When a vacuum-separated Hf₀.₅Zr₀.₅O₂ (001) slab containing 6 cation planes and constructed from the non-centrosymmetric orthorhombic structure (space group Pca2_1) (polar axis c, Hf and Zr in alternate planes, at +3% biaxial strain, bare, faces named by its polarization as cut) is calculated with r²SCAN+rVV10 (remark: not checked against measurements; the film left that phase as it relaxed, and what it became depends on the search), the mean metal–ligand bond distance ⟨d⟩ in metal layer 1 numbered from the positive polar face is 2.080 angstrom, the mean metal–ligand bond distance ⟨d⟩ in metal layer 2 numbered from the positive polar face is 2.135 angstrom, the mean metal–ligand bond distance ⟨d⟩ in metal layer 3 numbered from the positive polar face is 2.139 angstrom, the mean metal–ligand bond distance ⟨d⟩ in metal layer 4 numbered from the positive polar face is 2.139 angstrom, the mean metal–ligand bond distance ⟨d⟩ in metal layer 5 numbered from the positive polar face is 2.135 angstrom and the mean metal–ligand bond distance ⟨d⟩ in metal layer 6 numbered from the positive polar face is 2.080 angstrom.